DFT results

tetragonal polymorph of ZrO2 (P42/nmc) with 6.25% of its cation sites taken by Y and 6.25% by Ta, clamped to the polar phase's (001) plane at 0% biaxial strain, in its own lowest orientation, one quasi-random Zr28Y2Ta2O64 cell; DFT-LDA (remark: not checked against measurements); shortest edge of the pseudocubic cell 5.024 Å; middle edge of the pseudocubic cell 5.029 Å; longest edge of the pseudocubic cell 5.216 Å